Computed values

With ωB97X, we obtain for hexagonal C3Si2Ti (space group P63mc, hexagonal) (+2% axial strain in the [0001] direction) a calculated smallest direct gap of 6.736 eV.
Calculations on LaMnSbO6 (space group P312) (-2% biaxial strain in the (10-10) plane) with MACE-MPA-0 (machine-learned potential) yield an energy relative to the unstrained cell of 7.151 meV/atom and a mean in-plane stress, positive in tension of -4.280 GPa.
With HSE, we obtain for SrGeP2 (space group I-42d) a calculated band gap of 1.38 eV.
Calculations on Al7N3Sb4 (space group R3) with GGA-PBEsol yield a hole mass (harmonic mean over directions) of 0.770 m_e, a shear modulus (Hill average) of 27.71 GPa, a Young's modulus (Hill average) of 75.19 GPa, an elastic constant C11 of 147.5 GPa and an elastic constant C12 of 45.43 GPa.
Calculations on orthorhombic GaIn5P4Sb2 (space group C222, orthorhombic) (-0.5% axial strain in the [010] direction) with HSE yield a calculated band gap of 0.71 eV.
Calculations on rhombohedral AsCa2PS6 (space group R3, rhombohedral) with DD-PBE0 yield a calculated smallest direct gap of 3.610 eV.
Calculations on trigonal actinium sesquioxide (Ac2O3) (space group P-3m1, trigonal) (P = 16 GPa) with GGA-PBEsol yield a lowest optical phonon at the zone centre (negative if imaginary) of 96.35 cm⁻¹.
Calculations on orthorhombic B8CaHfNb2 (space group Immm, orthorhombic) with BEEF-vdW yield a density of states within about 0.4 eV of the Fermi level of 0.159 states/eV per atom.
With WC, we obtain for hexagonal B2Co3Sc (space group P6/mmm, hexagonal) a density of states within about 0.4 eV of the Fermi level of 0.612 states/eV per atom.
Calculations on cubic K2O6RuZr (space group Fm-3m, cubic) with PBEsol+DMFT yield a largest lasting moment of a d shell in the paramagnet of 1.090 μB, a largest instantaneous moment of a d shell of 1.969 μB and a mass enhancement of the quasiparticles of 1.909.
Calculations on orthorhombic AlAs3Ga3P (space group Pmm2, orthorhombic) (+1.5% axial strain in the [010] direction) with DD-r2SCANH yield a calculated smallest direct gap of 1.796 eV.
With SevenNet-l3i5 (machine-learned potential), we obtain for Cu2Ga2Se3Te (space group C2) (+1.2% shear strain between [100] and [010]) (remark: without LO-TO splitting) a highest zone-center phonon frequency of 225 cm⁻¹.
Calculations on rhombohedral PbRaSe2 (space group R-3m, rhombohedral) with GGA-PBEsol yield a shear modulus (Hill average) of 22.16 GPa, a Young's modulus (Hill average) of 57.02 GPa, an elastic constant C11 of 71.31 GPa, an elastic constant C12 of 23.77 GPa and an elastic constant C13 of 36.76 GPa.
Calculations on TaW (space group Cmme) with r²SCAN yield a resistivity at 300 K of 8.4 μΩ cm.
With PET-MAD-S 1.6 (machine-learned potential), we obtain for trigonal Ga4N3P (space group P3m1, trigonal) (remark: without LO-TO splitting) a highest zone-center phonon frequency of 672 cm⁻¹.
Calculations on tetragonal boron antimonide (BSb) (space group P42/mnm, tetragonal) with GGA-PBEsol (remark: doubtful) yield a static dielectric constant of 11.5.